First-principles data

Mg3Au2Ag in P4/mmm | SevenNet-l3i5 (machine-learned potential) | isotropic shear modulus μ (Hill approximation): 10.40 GPa | Hill-averaged Young's modulus: 29.84 GPa | elastic stiffness constant C11: 83.09 GPa | elastic stiffness constant C12: 75.39 GPa | elastic stiffness constant C13: 73.78 GPa | elastic stiffness constant C33: 77.48 GPa
SrMg2Zn2 in C2/m | MACE-MPA-0 (machine-learned potential) | isotropic shear modulus μ (Hill approximation): 17.36 GPa | Hill-averaged Young's modulus: 43.98 GPa | isotropic Poisson ratio (VRH): 0.267 | aggregate compressional wave velocity VP: 3.954 km/s | transverse wave speed cT in a polycrystalline solid: 2.230 km/s | ΘD (elastic): 251.2 K
B5N3P2 in Cm | PET-OMAD-S (machine-learned potential) | isotropic shear modulus μ (Hill approximation): 67.62 GPa | Hill-averaged Young's modulus: 174.8 GPa | isotropic Poisson ratio (VRH): 0.293 | aggregate compressional wave velocity VP: 9.341 km/s | transverse wave speed cT in a polycrystalline solid: 5.056 km/s | ΘD (elastic): 781.8 K
Al5As2Sb3 in Imm2 | PET-OMat-S (machine-learned potential) | isotropic shear modulus μ (Hill approximation): 31.92 GPa | Hill-averaged Young's modulus: 80.23 GPa | isotropic Poisson ratio (VRH): 0.257 | Vickers hardness (empirical model): 4.820 GPa | aggregate compressional wave velocity VP: 4.973 km/s | transverse wave speed cT in a polycrystalline solid: 2.845 km/s
Ag3Al5 in P4mm | PET-OMat-S (machine-learned potential) | isotropic shear modulus μ (Hill approximation): 22.31 GPa | Hill-averaged Young's modulus: 61.45 GPa | elastic stiffness constant C11: 119.2 GPa | elastic stiffness constant C12: 63.48 GPa | elastic stiffness constant C13: 67.95 GPa | elastic stiffness constant C33: 114.1 GPa
AlIn3Sb2Bi2 in Fmm2 | PET-OMat-S (machine-learned potential) | isotropic shear modulus μ (Hill approximation): 17.03 GPa | Hill-averaged Young's modulus: 44.00 GPa | max. Γ phonon freq. (computed cell): 268.6 cm⁻¹ | energy of mixing ΔE_mix (reference states: In2SbBi and Al2SbBi, both in space group P-4m2): 4.406 meV/atom | isotropic Poisson ratio (VRH): 0.292 | aggregate compressional wave velocity VP: 3.145 km/s
MgIn2SnO6 in P-3m1 | rVV10 | isotropic shear modulus μ (Hill approximation): 28.63 GPa | Hill-averaged Young's modulus: 78.76 GPa | elastic stiffness constant C11: 186.8 GPa | elastic stiffness constant C12: 100.8 GPa | elastic stiffness constant C13: 93.80 GPa | elastic stiffness constant C33: 94.59 GPa
MnCoRhSn in Pmmm | MACE-MPA-0 (machine-learned potential) | isotropic shear modulus μ (Hill approximation): 70.62 GPa | Hill-averaged Young's modulus: 186.7 GPa | isotropic Poisson ratio (VRH): 0.322 | aggregate compressional wave velocity VP: 5.311 km/s | transverse wave speed cT in a polycrystalline solid: 2.724 km/s | ΘD (elastic): 371.4 K
CsClI6 in R-3m | PET-MAD-S 1.6 (machine-learned potential) | isotropic shear modulus μ (Hill approximation): 3.52 GPa | Hill-averaged Young's modulus: 9.35 GPa | isotropic Poisson ratio (VRH): 0.327 | aggregate compressional wave velocity VP: 1.821 km/s | transverse wave speed cT in a polycrystalline solid: 0.923 km/s | ΘD (elastic): 85.55 K
RuPt7 in Fm-3m | PET-OMAD-S (machine-learned potential) | isotropic shear modulus μ (Hill approximation): 78.68 GPa | Hill-averaged Young's modulus: 215.8 GPa | elastic stiffness constant C11: 352.0 GPa | elastic stiffness constant C12: 243.5 GPa | elastic stiffness constant C44: 100.9 GPa | isotropic Poisson ratio (VRH): 0.371
InGaAlAs3 in C222_1 | PET-OMAD-S+D3(BJ) (machine-learned potential) | isotropic shear modulus μ (Hill approximation): 31.07 GPa | Hill-averaged Young's modulus: 80.56 GPa | isotropic Poisson ratio (VRH): 0.296 | Vickers hardness (empirical model): 4.692 GPa | aggregate compressional wave velocity VP: 4.593 km/s | transverse wave speed cT in a polycrystalline solid: 2.471 km/s
Al2NP in Pmn2_1 | PET-MAD-S 1.6 (machine-learned potential) | isotropic shear modulus μ (Hill approximation): 65.85 GPa | Hill-averaged Young's modulus: 168.4 GPa | isotropic Poisson ratio (VRH): 0.279 | Vickers hardness (empirical model): 9.943 GPa | aggregate compressional wave velocity VP: 8.746 km/s | transverse wave speed cT in a polycrystalline solid: 4.846 km/s
InP in P4_2/mnm | PET-OMAD-S (machine-learned potential) | isotropic shear modulus μ (Hill approximation): 20.98 GPa | Hill-averaged Young's modulus: 56.32 GPa | ΔE relative to the ZB phase: 70.32 meV/atom | isotropic Poisson ratio (VRH): 0.342 | Vickers hardness (empirical model): 3.168 GPa | aggregate compressional wave velocity VP: 4.404 km/s [observed: InP (F-43m): shear modulus = 33 GPa, Poisson's ratio = 0.36, Knoop hardness = 5.4 GPa; InP (zincblende, F-43m): Young's modulus = 92 GPa (single crystal, 300 K, any direction within (111) plane, derived from measured elastic constants, ultrasound velocity), longitudinal speed of sound = 5.13 km/s (300 K)]
La3SeS2 in P-3m1 | PET-OMAD-S (machine-learned potential) | isotropic shear modulus μ (Hill approximation): 21.41 GPa | Hill-averaged Young's modulus: 58.98 GPa | elastic stiffness constant C11: 113.3 GPa | elastic stiffness constant C12: 59.23 GPa | elastic stiffness constant C13: 75.25 GPa | elastic stiffness constant C33: 82.41 GPa
Nb2VMo in Fm-3m | SevenNet-0 (machine-learned potential) | isotropic shear modulus μ (Hill approximation): 29.26 GPa | Hill-averaged Young's modulus: 83.75 GPa | elastic stiffness constant C11: 262.8 GPa | elastic stiffness constant C12: 172.7 GPa | elastic stiffness constant C44: 21.77 GPa | isotropic Poisson ratio (VRH): 0.431
MgRuSn2O6 in C2/m | MACE-MPA-0 (machine-learned potential) | isotropic shear modulus μ (Hill approximation): 32.73 GPa | Hill-averaged Young's modulus: 89.20 GPa | isotropic Poisson ratio (VRH): 0.362 | aggregate compressional wave velocity VP: 4.918 km/s | transverse wave speed cT in a polycrystalline solid: 2.284 km/s | ΘD (elastic): 333.2 K
HfTiMnRu in P4mm | PET-OMat-S (machine-learned potential) | isotropic shear modulus μ (Hill approximation): 73.31 GPa | Hill-averaged Young's modulus: 193.2 GPa | elastic stiffness constant C11: 315.7 GPa | elastic stiffness constant C12: 103.8 GPa | elastic stiffness constant C13: 106.8 GPa | elastic stiffness constant C33: 325.4 GPa
CdHe2HfF6 in Fm-3m | PBEsol | isotropic shear modulus μ (Hill approximation): 24.11 GPa | Hill-averaged Young's modulus: 65.35 GPa | elastic stiffness constant C11: 169.8 GPa | elastic stiffness constant C12: 28.20 GPa | elastic stiffness constant C44: 9.32 GPa
V7Rh in Im-3m | MACE-MPA-0 (machine-learned potential) | isotropic shear modulus μ (Hill approximation): 59.28 GPa | Hill-averaged Young's modulus: 161.9 GPa | elastic stiffness constant C11: 301.4 GPa | elastic stiffness constant C12: 151.3 GPa | elastic stiffness constant C44: 50.61 GPa | isotropic Poisson ratio (VRH): 0.366
Ti4N2PSe in P-6m2 | MACE-MPA-0 (machine-learned potential) | isotropic shear modulus μ (Hill approximation): 112.7 GPa | Hill-averaged Young's modulus: 283.5 GPa | elastic stiffness constant C11: 330.0 GPa | elastic stiffness constant C12: 117.8 GPa | elastic stiffness constant C13: 140.1 GPa | elastic stiffness constant C33: 302.5 GPa
Zr2GaSb3 in P-4m2 | PET-MAD-S 1.6 (machine-learned potential) | isotropic shear modulus μ (Hill approximation): 51.28 GPa | Hill-averaged Young's modulus: 127.7 GPa | elastic stiffness constant C11: 126.5 GPa | elastic stiffness constant C12: 54.64 GPa | elastic stiffness constant C13: 58.08 GPa | elastic stiffness constant C33: 162.8 GPa
In2Ga3P3Bi2 in R3m | PET-MAD-S 1.6 (machine-learned potential) | isotropic shear modulus μ (Hill approximation): 25.31 GPa | Hill-averaged Young's modulus: 65.70 GPa | elastic stiffness constant C11: 85.37 GPa | elastic stiffness constant C12: 33.79 GPa | elastic stiffness constant C13: 36.18 GPa | elastic stiffness constant C33: 107.7 GPa
Cs5AuO2S in P4/mmm | PBEsol | isotropic shear modulus μ (Hill approximation): 8.05 GPa | Hill-averaged Young's modulus: 21.60 GPa | elastic stiffness constant C11: 38.76 GPa | elastic stiffness constant C12: 8.73 GPa | elastic stiffness constant C13: 14.65 GPa
LaAu4In2 in I4/mmm | PET-MAD-S 1.6 (machine-learned potential) | isotropic shear modulus μ (Hill approximation): 21.23 GPa | Hill-averaged Young's modulus: 59.05 GPa | elastic stiffness constant C11: 149.6 GPa | elastic stiffness constant C12: 78.45 GPa | elastic stiffness constant C13: 57.64 GPa | elastic stiffness constant C33: 131.0 GPa